Simulation summary

Crystal; Space group; Functional; Result
β-Na2UO4; No. 61; r2SCAN; ΔE(VB1–VB2) 0.00 eV
Rb4GeS4; No. 137; r2SCAN+rVV10 shifted to the HSE06 gap; "direct absorption onset at α = 1 μm⁻¹ 3.99 eV; calculated absorption threshold measured from the band-gap energy 0.39 eV; direct absorption onset at α = 10 μm⁻¹ 4.35 eV; direct optical absorption coefficient α at λ = 589 nm 0.00 per μm; theoretical maximum power conversion efficiency of a 0.5 μm thick solar cell from direct absorption 0.1 %"
FeNi12Rh5; No. 65; r2SCAN; "electric field gradient Vzz at Fe 3.29 ×10²¹ V/m²; η of the EFG at Fe 0.00"
Sr2CaMg3Sn4; No. 115; r2SCAN; resistivity–mean free path product along the worst axis 425 ×10⁻¹⁶ Ω m²
InSnBi2; No. 225; r2SCAN+rVV10; "mean net atomic charge of In from Bader analysis 0.21 e; mean net atomic charge of Sn from Bader analysis 0.11 e; mean net atomic charge of Bi from Bader analysis -0.16 e"
CrGe2F6; No. 15; r2SCAN+U+rVV10; "energy above the convex hull 176 meV atom⁻¹; mass density 4.07 g/cm³"
C22H36N2O8S2; No. 2; r2SCAN+rVV10 shifted to the HSE06 gap; "refractive index in the long-wavelength limit 1.69; high-frequency dielectric constant 2.86; n(589 nm) 1.73; Δn (long-wavelength limit) 0.261; birefringence at a wavelength of 589 nm 0.323; Abbe no. 20"
V2Co4Ni3; No. 12; r2SCAN; "NN Co–Co separation 2.45 Å; nearest-neighbour Co–Ni distance 2.47 Å; nearest-neighbour V–Co distance 2.48 Å"
La2ScAg3; No. 123; r2SCAN; "La 5d partial density of states at the Fermi level per eV per La atom 1.48; La 4f partial density of states at the Fermi level per eV per La atom 0.13; Sc 3d partial density of states at the Fermi level per eV per Sc atom 1.02; Ag 4d partial density of states at the Fermi level per eV per Ag atom 0.077"
tetragonal Nb5Ge3; -; r2SCAN; "NN Ge–Ge separation 2.57 Å; NN Nb–Nb separation 2.57 Å; nearest-neighbour Nb–Ge distance 2.70 Å"
ZnGa2Te3Se; No. 1; r2SCAN+rVV10; "mean net atomic charge of Zn from Bader analysis 0.63 e; mean net atomic charge of Ga from Bader analysis 0.78 e; mean net atomic charge of Te from Bader analysis -0.48 e; mean net atomic charge of Se from Bader analysis -0.75 e"
Sc2Zn3Ga; No. 25; r2SCAN; "mean net atomic charge of Sc from Bader analysis 1.49 e; mean net atomic charge of Zn from Bader analysis -0.70 e; mean net atomic charge of Ga from Bader analysis -0.89 e"